Calculated properties

Compound & Space group & System & Functional & Calculated band gap [eV] \\
\hline
ZnCdO$_2$ & No. 115 & on the lattice of MgZnO2 & PBE+U & 0.4 \\
NaCsTe & No. 129 & - & GW (G0W0 from PBE) & 3.2 \\
Ti$_2$NbSi$_2$Ge & No. 10 & - & rSCAN & 0.0 \\
cubic rubidium hexaiodostannate(IV) & - & - & PBE+D3 & 0.0 \\